Compound  Symmetry  Theory  Total magnetic moment per atom [μ_B/atom]
La7Ni2Te2  Imm2, orthorhombic  DFT-r2SCAN  0.00
Cd3V4(PO4)6  P-1, triclinic  r2SCAN+U  0.00
InNb4Te4Se4  R3m, rhombohedral  r2SCAN+rVV10  0.08
BaCo2S3  Cmcm, orthorhombic  DFT-r2SCAN  0.00
TiTaFe2  P4/mmm, tetragonal  DFT-r2SCAN  0.26
Cs2Cu2IrO6  R-3m, rhombohedral  DFT-r2SCAN  0.00
Ba2NiRh  R3m  r2SCAN+rVV10  0.16
SrFeSn3  I4mm  DFT-r2SCAN  0.38
CaMnTeO6  P312, trigonal  r2SCAN+U  0.00
Rb3CuPd2F9  C2/m  DFT-r2SCAN  0.00
IrPt8  I4/mmm  DFT-r2SCAN  0.14
Sc2CoB6  Pbam, orthorhombic  DFT-r2SCAN  0.12
MnZrNbO6  P42nm, tetragonal  r2SCAN+U  0.00
Ti3MnPt12  P4/mmm  DFT-r2SCAN  0.00
CsBaRhO3  C2/m, monoclinic  DFT-r2SCAN  0.00
Cs2AgPuBr6  C2/m, monoclinic  r2SCAN+U  0.50
Mn2InGaO6  R3, rhombohedral  r2SCAN+U  0.80
Fe7Sn8  P2/m, monoclinic  DFT-r2SCAN  1.13
Zn3FeCr8Se16  R3m, rhombohedral  DFT-r2SCAN  0.71
Ca2NiSbO6  P-1, triclinic  r2SCAN+U  0.10
K3Cu2RhF9  C2/m  r2SCAN+U  0.07
KVP4O12  C2/m, monoclinic  r2SCAN+U  0.11
LiCaMnF6  C2/c, monoclinic  r2SCAN+U  0.44
BaCr2S4  Pmmn, orthorhombic  DFT-r2SCAN  0.00